DFT results

LiBe2(BO3)F2 (space group R32) by r²SCAN+rVV10 -> net spin moment 0.00 μB/atom
Ru₄Ni₁₆Ti₃P₆ (space group C2) by DFT (r2SCAN) -> net spin moment 0.00 μB/atom
Tl₂Se₃P₂F₁₂ (space group P1) by hybrid DFT (HSE06) -> net spin moment 0.00 μB/atom
Rb₂Ti₆O₁₃ (rubidium hexatitanate) (space group C2/m) by DFT (r2SCAN) -> net spin moment 0.00 μB/atom
Hg₂RbAsBr₂ (space group P4̄m2) by r²SCAN+rVV10 -> net spin moment 0.00 μB/atom
orthorhombic NiTiSi (space group Pnma) by DFT (PBE) -> net spin moment 0.00 μB/atom
Nb₂TeO₇ (space group P2₁/c) by r²SCAN+D4 -> net spin moment 0.00 μB/atom
Th₃LaC₃N (space group Pm3̄m) by DFT (PBE) -> net spin moment 0.00 μB/atom
Mo(PO4)N (space group Cmc21) by DFT (r2SCAN) -> net spin moment 0.00 μB/atom
AlRh₂Mg (space group Fm3̄m) by DFT (PBEsol) -> net spin moment 0.00 μB/atom
AuNaSe (space group Pnma) by r²SCAN+rVV10 -> net spin moment 0.00 μB/atom
LuOBr (lutetium oxide bromide) (space group P4/nmm) by r²SCAN+rVV10 -> net spin moment 0.00 μB/atom
In₃Hf₂C (space group P3̄m1) by r²SCAN+rVV10 -> net spin moment 0.00 μB/atom
Ta₂InSe₄ (space group Imm2) by r²SCAN+rVV10 -> net spin moment 0.00 μB/atom
BiCl₃ (bismuth(III) chloride) (space group Pnma) by r²SCAN+rVV10 -> net spin moment 0.00 μB/atom
KPd3HgSe2 (space group R-3m) by DFT (r2SCAN) -> net spin moment 0.00 μB/atom
CuBaH₃ (space group I4/mcm) by DFT (r2SCAN) -> net spin moment 0.00 μB/atom
Sr₂H₂Te (space group P3̄m1) by DFT (r2SCAN) -> net spin moment 0.00 μB/atom
AgTe₃ (space group Im3̄m) by r²SCAN+rVV10 -> net spin moment 0.00 μB/atom
KI₅O₁₃ (space group P1) by r²SCAN+rVV10 -> net spin moment 0.00 μB/atom
Bi₃LaS₆ (space group Pmc2₁) by r²SCAN+rVV10 -> net spin moment 0.00 μB/atom
SnPd₂Mg₂ (space group R3̄m) by DFT (r2SCAN) -> net spin moment 0.00 μB/atom
Ag₃Li (space group Pm3̄m) by DFT (r2SCAN) -> net spin moment 0.00 μB/atom
BiRbO₂ (space group R3̄m) by DFT (r2SCAN) -> net spin moment 0.00 μB/atom